an N vacancy in an O-enriched stack of amorphous HfO$_2$ between TiN(111) electrodes, 5.2 extra O per nm² (3.6 Å inside the electrode from interface 1, at a site bonded to 6 Ti, 8.6×10¹³ per cm²) was studied in LAK (remark: one site in one model; not checked against measurements), where its formation energy at the electrode's Fermi level (against N2 molecules) equals 2.93 eV.